{"compound": "VPd14Ga", "space_group": "P4/mmm, no. 123", "method": "r²SCAN", "formation energy per atom [eV per atom]": -0.20}
{"compound": "Ag3Al2F9", "space_group": "R-3c, no. 167", "method": "r²SCAN", "formation energy per atom [eV per atom]": -2.64}
{"compound": "LuNi4B", "space_group": "P6/mmm", "method": "r²SCAN", "formation energy per atom [eV per atom]": -0.48}
{"compound": "Rb3Tl2Cl3F2", "space_group": "I4/mmm, no. 139", "method": "r²SCAN+rVV10", "formation energy per atom [eV per atom]": -2.04}
{"compound": "AgZnIn4", "space_group": "P4/mmm, no. 123", "method": "r²SCAN", "formation energy per atom [eV per atom]": -0.04}
{"compound": "CrPt12Cu3", "space_group": "P4/mmm, no. 123", "method": "r²SCAN", "formation energy per atom [eV per atom]": -0.19}
{"compound": "Cs3Cu2Cl7", "space_group": "Ccce", "method": "r²SCAN+U+rVV10", "formation energy per atom [eV per atom]": -1.57}
{"compound": "Ba2CuAlF9", "space_group": "P2_1, no. 4", "method": "r²SCAN+U", "formation energy per atom [eV per atom]": -3.61}
{"compound": "U2Fe3Si5", "space_group": "Ibam, no. 72", "method": "r²SCAN", "formation energy per atom [eV per atom]": -0.43}
{"compound": "Y3Co8Al", "space_group": "R3m, no. 160", "method": "r²SCAN", "formation energy per atom [eV per atom]": -0.12}
{"compound": "V14WMo", "space_group": "Cmmm", "method": "r²SCAN", "formation energy per atom [eV per atom]": -0.03}
{"compound": "SrAgGe3", "space_group": "I4mm", "method": "r²SCAN", "formation energy per atom [eV per atom]": -0.28}
{"compound": "NaWO2(PO4)", "space_group": "P2_1/c, no. 14", "method": "r²SCAN", "formation energy per atom [eV per atom]": -2.38}
{"compound": "guanine (C5H5N5O)", "method": "r²SCAN+rVV10", "formation energy per atom [eV per atom]": -0.25}
{"compound": "TiNbFe4", "space_group": "F-43m, no. 216", "method": "r²SCAN", "formation energy per atom [eV per atom]": -0.11}
{"compound": "Y2ScAs3", "space_group": "I4/mmm, no. 139", "method": "r²SCAN", "formation energy per atom [eV per atom]": -1.71}
{"compound": "Ac3CmZr4O14", "space_group": "R-3m", "method": "r²SCAN", "formation energy per atom [eV per atom]": -3.74}
{"compound": "RbTlTe", "space_group": "Pnma", "method": "r²SCAN+rVV10", "formation energy per atom [eV per atom]": -0.80}
{"compound": "Y2Co5Zn5", "space_group": "Pmmm, no. 47", "method": "r²SCAN", "formation energy per atom [eV per atom]": -0.17}
{"compound": "Rb5AuPoO2", "space_group": "P4/mmm", "method": "r²SCAN+rVV10", "formation energy per atom [eV per atom]": -1.14}
{"compound": "Rb2BaPt2(CN)8", "space_group": "P4/mmm, no. 123", "method": "r²SCAN", "formation energy per atom [eV per atom]": -0.28}
{"compound": "Sr2NbN3", "space_group": "C2/c, no. 15", "method": "r²SCAN", "formation energy per atom [eV per atom]": -1.20}
{"compound": "Sc3CuAu2In3", "space_group": "P-62m, no. 189", "method": "r²SCAN", "formation energy per atom [eV per atom]": -0.68}
{"compound": "Na2DyHoS4", "space_group": "P2/m, no. 10", "method": "r²SCAN", "formation energy per atom [eV per atom]": -2.15}